compound & case & method & remark & decimal log of the ratio of uptake rates on TiN(100) and on Al2O3 at 250 °C & decimal log of the ratio of uptake rates on TiN(100) and on Al2O3 at 400 °C \\
\hline
bare TiN(100) vs. amorphous Al2O3 (7.2 OH nm⁻²) & initial uptake of WF6 with no inhibitor, P_prec = 10 Pa & transition-state theory on optB88-vdW//r2SCAN+rVV10 (no better than guessing on published processes) & r2SCAN+rVV10 missed its lab check on sticking probabilities; first steps on ideal surfaces, not a film's selectivity; one patch of a glass that a learned potential made; the slab has a lower form; this approach missed its lab check on selectivity; uptake on Al2O3 may be too high; uptake on TiN(100) may be too high & 0.1 & 0.7 \\